alpha-LiAlO2 in R-3m (ε_biax = +0.75% in the (0001) plane) was studied in PBEsol+D3(BJ), where its hole mass (harmonic mean over directions) equals 1.698 m_e, its energy relative to the unstrained cell equals 1.281 meV/atom and its mean in-plane stress, positive in tension equals 3.701 GPa.
Within DFT-PBE, PbGe3Si2N8 in Pm (-2.4% uniaxial strain parallel to [010]) (remark: doubtful) is found to have a hole mass (harmonic mean over directions) of 1.743 m_e and an energy relative to the unstrained cell of 8.175 meV/atom.
CdZnNb2Se7 in C2 was studied in DFT-PBEsol, where its hole mass (harmonic mean over directions) equals 0.352 m_e.
Within DFT (LDA), Cs3MnBr5 in I4/mcm (remark: doubtful) is found to have a hole mass (harmonic mean over directions) of 1.520 m_e.
TaIrO4 in P21/c (at 20 GPa) was studied in r2SCAN+D3(BJ)-ATM (remark: doubtful), where its hole mass (harmonic mean over directions) equals 1.081 m_e.
PbZnSnSe4 in I-4 was studied in rev-vdW-DF2, where its hole mass (harmonic mean over directions) equals 1.153 m_e.
ordered Hf0.75Zr0.25Se2 in P-42m was studied in RPBE (remark: doubtful), where its hole mass (harmonic mean over directions) equals 0.806 m_e.
Within DFT-PBE, Cs2HfCl3I3 in R3m is found to have a hole mass (harmonic mean over directions) of 0.812 m_e.
Within DFT-PBE, ordered Sn0.5Ge0.5N in Ima2 (ε_biax = +3% in the (010) plane) is found to have a hole mass (harmonic mean over directions) of 0.683 m_e, an energy relative to the unstrained cell of 16.88 meV/atom and a mean in-plane stress, positive in tension of 6.164 GPa.
AlGaSb2 in P3m1 was studied in r2SCAN+D3(BJ)-ATM, where its hole mass (harmonic mean over directions) equals 0.143 m_e.
ordered W0.75Mo0.25S2 in P-6m2 (ε_biax = +2.4% in the (0001) plane) was studied in GFN1-xTB (tight binding), where its hole mass (harmonic mean over directions) equals 0.631 m_e, its energy relative to the unstrained cell equals 13.33 meV/atom and its mean in-plane stress, positive in tension equals 5.001 GPa.
LiPSe2 in Cc (ε_biax = +0.8% in the (100) plane) was studied in DFT-PBEsol, where its hole mass (harmonic mean over directions) equals 0.372 m_e, its energy relative to the unstrained cell equals 0.658 meV/atom and its mean in-plane stress, positive in tension equals 0.585 GPa.